Formula & Space group & System & Theory & ν_VRH & Polycrystalline longitudinal elastic wave velocity v_l [km/s] & Speed of sound (shear waves, polycrystal) [km/s] & Debye temperature derived from elastic moduli [K] \\
\hline
cubic BaNbO3 & - & P = 2 GPa & DFT-LDA & 0.274 & 7.208 & 4.024 & 564.7 \\
Cs2LiInCl6 & Fm-3m, cubic & - & r²SCAN & 0.267 & 3.463 & 1.953 & 214.1 \\